Computed values

| crystal | space group | system | functional | ¹⁷O quadrupole coupling constant [MHz] | spin density integrated over the atom's Voronoi cell [electrons] |
|---|---|---|---|---|---|
| α-quartz SiO₂ | P3₂21 | C–As complex (CO–AsSi), charge 0, spin 1/2, about C1 symmetry, nucleus: O with 1 C at 1.35 Å and 1 Si at 1.64 Å, 1.35 Å from the atom with the most spin | r²SCAN on HSE06 geometries | -9.64 | 0.111 |